With r2SCAN, we obtain for the (10-11) surface plane of BaCd2P2 [P-3m1] (d_slab = 6.9 Å) an electron affinity of 2.20 eV.

With PBE+D2, we obtain for a sheet of 3R-MoSe2 [R3m] (4 layers) (remark: doubtful) an electron affinity of 3.96 eV.

Calculations on the (100) surface plane of In2Al2S5O [C2] (d_slab = 4.5 Å) with r2SCAN yield an electron affinity of 4.92 eV.

Calculations on a nanosheet of ordered GaTe0.5Se0.5 [R3m] (N = 2 layers) with r2SCAN+D3(BJ) (remark: doubtful) yield an electron affinity of 3.65 eV.